At the Stillinger-Weber (force field) level, Hg4S3Se [P3m1] shows a mean atomic volume of 26 A^3/atom.
According to GGA-PBEsol, CrPt3 [I4/mmm] (no spin) has an electronic DOS in a window of about ±0.4 eV centered on the Fermi energy of 1.473 states/eV per atom and a ΔE vs. ferromagnetic start of 385.6 meV per Cr atom.
According to GLLB-SC, a 2D form of PbFCl has a directionally averaged hole effective mass (harmonic mean) of 1.009 m_0.
According to r²SCAN, NaFeAlH₆ [P312, No. 149] ((0001) biaxial strain, ε = +1.5%) has an elastic strain energy of 2.091 meV atom⁻¹ and a mean in-plane stress (negative in compression) of 2.647 GPa.
According to PBE0, Cs₃Rb₂CuBiSb [R3m, No. 160] (pressurized to 4 GPa) has a computed minimum direct energy gap of 2.603 eV.
According to MS-B86bl, Ta11NbCr4 [Pm-3m] has an electronic DOS in a window of about ±0.4 eV centered on the Fermi energy of 1.208 states/eV per atom.
At the PET-MAD-S 1.6 (machine-learned potential) level, ordered Be₂Hf₀.₂₅Ti₀.₇₅ [Fmmm, No. 69] (remark: without LO-TO splitting) shows a top zone-centre optical mode of 642 cm^-1.
At the r²SCANh level, Na₂MnF₆ [P3̄1m, No. 162] (moments aligned ferromagnetically) shows a computed energy gap of 4.8 eV.